At the ωB97M-V/SMD//B3LYP-D4 level, the second transition state in the aqueous cleavage of the Si-O bond of Si(OH)3-OH by NH3 (3 further explicit waters, etchant at 1 mol/L, associative path; at this point: 2 H transfers) shows a WBI of the Si–O bond to the leaving group of 0.46, an intrinsic atomic orbital (IAO) charge on the Si center of 1.86 e and an IAO-derived partial atomic charge on the O being displaced of -0.75 e.